Computed values

Formula & System & Theory & Remark & Minimum bond distance r_min(Ru–Ru) [Å] & d_max(Ru–Ru) [Å] & min. Ru-C bond length (C in adsorbate) [Å] & Maximum Ru–C bond distance to the adsorbate [Å] \\
\hline
bare Ru(0001) & surface Ru atom (bonded to 9 Ru, and to 2 C of the adsorbate; level with the adsorbate-free surface's top heavy atom; one of 2 alike) beside intact adsorbed MgCp2, coverage 0.99 per nm² & r2SCAN+rVV10 & partly dissociated, with a bond stretched by over 18% & 2.61 & 2.76 & 2.37 & 2.55 \\